DFT results

[scalar-relativistic r2SCAN] neutral Cl atom interacting with a neutral Sr atom in vacuum, most stable electronic state found: highest occupied orbital eigenvalue ε_H at 1.1 Å = -2.47 eV, highest occupied orbital eigenvalue ε_H at 1.2 Å = -2.62 eV, highest occupied orbital eigenvalue ε_H at 1.3 Å = -3.12 eV, highest occupied orbital eigenvalue ε_H at 1.4 Å = -2.93 eV, highest occupied orbital eigenvalue ε_H at 1.5 Å = -3.02 eV, highest occupied orbital eigenvalue ε_H at 1.6 Å = -2.93 eV
[ωB97X-D3(BJ)] gaseous Zr(MeCp)Me⁻, quartet, anion of: methyl(methylcyclopentadienyl)zirconium (remark: a ground state's spin is unsure): Hirshfeld charge of the zirconium atom = 0.01 e, Hirshfeld charge q(MeCp) = -0.58 e, net Hirshfeld charge on the Me ligand = -0.43 e, Hirshfeld spin density on Zr = 2.30, integrated Hirshfeld spin density on the methylcyclopentadienyl ligand = 0.61, methyl Hirshfeld spin population = 0.09